First-principles data

1. SrPt3Al2 in P6/mmm, (11-20) top surface, current in that plane and perpendicular to [0001], single crystal with fully diffuse surfaces: PBEsol + a Boltzmann size-effect model (remark: not checked against measurements; its bulk resistivity comes from a calculation that missed its lab check; the lattice has imaginary phonons at 295 K in one or more functionals) 295 K resistivity of a 5 nm-thick film 66.5 μΩ·cm, 295 K resistivity of a 10 nm-thick film 47.1 μΩ·cm, 295 K resistivity of a 20 nm-thick film 36.5 μΩ·cm
2. Co(Me-amd) adsorbed on Al/Co-terminated CoAl(110), Me-amd: N,N'-dimethylacetamidinate: rev-vdW-DF2 net QTAIM charge on the adsorbate -0.80 e, ΔWF on adsorption, 0.91 nm² per adsorbate -1.51 eV, maximum harmonic vibrational wavenumber of the adsorbate 3054 1/cm
3. the reaction AlH(CH3)2I* + TaI4* → Ta(CH3)I4* + AlH(CH3)I* on Al-terminated Al3Ta(110): r2SCAN+rVV10//rev-vdW-DF2 (remark: this method puts whole depositions too far uphill) ΔE of reaction with adsorbates at infinite separation 0.35 eV
4. alpha-Ti in P6_3/mmc, Ti diffusion via vacancies, path: a nearest-neighbour hop in the basal plane: RPBE (remark: the same calculation in PBEsol missed its lab check) lowest principal value of the elastic dipole difference, saddle point minus orientation-averaged ground state (positive = expansive) -6.2 eV, second-largest eigenvalue of the migration dipole tensor P_sad − ⟨Pgs⟩, ground state averaged over its orientations, positive sign for dilation -1.2 eV, ΔP_max, largest principal elastic dipole of the transition state after subtracting the orientation-averaged ground-state dipole (positive for dilatation of the crystal) 4.4 eV